Calculated properties

Calculations on a freestanding (0001)-oriented film of wurtzite ZnO (P63mc, 7 cation layers thick) (2×2 lateral cell, 2 adsorbed OH⁻ on the positive polar face and 2 H⁺ on the negative one, 1 Be on Zn sites per 36 Å² in the central layers of the film) with r2SCAN+rVV10 (remark: not checked against measurements) yield a mean effective coordination number of Be of 3.9, a mean bond length of Be of 1.719 Å, a mean Bader charge of Be of 1.75 e and a mean change in the bond vectors far from the dopants of 0.02 Å.